Sc4Zr9S24 in C2/m / r²SCAN+rVV10, from the elastic constants / longitudinal sound speed of a polycrystal: 4.65 km/s / shear sound speed of a polycrystal: 2.73 km/s / Debye temperature from the elastic constants: 288 K
CsCuTiSeS2 in C2221 / r²SCAN+rVV10, from the elastic constants / longitudinal sound speed of a polycrystal: 3.16 km/s / shear sound speed of a polycrystal: 1.81 km/s / Debye temperature from the elastic constants: 192 K
Zr31CrO15N33 in P1 / r²SCAN, from the elastic constants / longitudinal sound speed of a polycrystal: 7.61 km/s / shear sound speed of a polycrystal: 4.08 km/s / Debye temperature from the elastic constants: 577 K
Rh6Pt3Se16 in P2/m / r²SCAN+rVV10, from the elastic constants / longitudinal sound speed of a polycrystal: 3.80 km/s / shear sound speed of a polycrystal: 2.05 km/s / Debye temperature from the elastic constants: 246 K
Ti6C5Sb in R3m / r²SCAN, from the elastic constants / longitudinal sound speed of a polycrystal: 8.38 km/s / shear sound speed of a polycrystal: 4.99 km/s / Debye temperature from the elastic constants: 724 K
Sn9AgIrK4 in Fmm2 / r²SCAN+rVV10, from the elastic constants / longitudinal sound speed of a polycrystal: 2.14 km/s / shear sound speed of a polycrystal: 1.02 km/s / Debye temperature from the elastic constants: 101 K
GaRbSe3 in P2_1/c / r²SCAN+rVV10, from the elastic constants / longitudinal sound speed of a polycrystal: 2.30 km/s / shear sound speed of a polycrystal: 1.13 km/s / Debye temperature from the elastic constants: 119 K